transition-state theory on RPBE with PBEsol's prefactor predicts that a single adatom of Pt at a step of type A (square microfacet) on Zr(0001) (remark: the same calculation in r2SCAN+rVV10 missed its lab check on barriers; the program warned about an electronic state; the slab's magnetism may be an artefact) has a Γ<sub>edge</sub> per path for hops along the step foot at 25 °C of 2800 s⁻¹, a Γ<sub>edge</sub> per path for hops along the step foot at 100 °C of 180000 s⁻¹, a Γ<sub>edge</sub> per path for hops along the step foot at 250 °C of 1.9e+07 s⁻¹ and a Γ<sub>edge</sub> per path for hops along the step foot at 400 °C of 2.6e+08 s⁻¹.
r2SCAN+rVV10 predicts that an adsorbed Ru cluster of 5 atoms on alpha-cristobalite SiO<sub>2</sub> (101) having 4.9 NH<sub>2</sub> sites per nm² (lowest heaped or upright form) (remark: may include a change of the surface itself; an atom lies within the surface; the program warned about an electronic state; the surface is metastable, as it has a lower form) has a Bader charge transfer from the cluster to the support (positive when the cluster loses electrons) of 0.06 e, a cluster-projected net spin moment, Hirshfeld scheme of 0.0 μ_B and an E<sub>adh</sub>, frozen free-cluster reference (positive = bound) of 3.71 eV.
rev-vdW-DF2//r2SCAN+rVV10 gives the reaction Ca* + SiF4(g) → [1 Si in Ca's place, with 2 F adsorbed]* + CaF2(g) at a top Ca atom (originally bonded to 5 O) on clean CaO(100) (1.37 nm² cell) (remark: not checked against measurements) a conversion energy ΔE<sub>conv</sub> of 0.39 eV.
r2SCAN+rVV10 predicts that wurtzite AlN with Mg on 37.5% of the cation sites and W on 12.5% of the cation sites (stress-free, one quasi-random Al24Mg18W6N48 cell, lowest unconstrained path found for polarization reversal in 48 formula units) (remark: not checked against measurements; a structure has almost no gap, so the k-mesh may be too coarse) has a transition-state energy for polarization switching, relative to the initial polar state of 38.4 meV per formula unit.